transition-state theory on optB88-vdW//r²SCAN+rVV10 (no better than guessing on published processes) gives the initial uptake of MoF6 with no inhibitor on clean Mo(110) vs. amorphous InGaZnO4 with 6.9 OH/nm² (precursor partial pressure 10 Pa) (remark: r2SCAN+rVV10 missed its lab check on sticking probabilities; first steps on ideal surfaces, not a film's selectivity; one patch of a glass that a learned potential made; the slab has a lower form; this approach missed its lab check on selectivity; uptake on Mo(110) may be too high) a log10 of the uptake rate on Mo(110) over that on InGaZnO4 (250 °C) of 0.0, a log10 of the uptake rate on Mo(110) over that on InGaZnO4 (400 °C) of 0.0 and a log10 of the uptake rate on Mo(110) over that on InGaZnO4 (550 °C) of 0.0.